Formula; Space group; Theory; Remark; Energy of mixing from SrGe2Br6 and SrGe2Cl6 in the C2/m structure [meV/atom]
monoclinic SrGe2BrCl5; #8; rVV10; doubtful: the cell and its end members may not have kept one structure; -15.68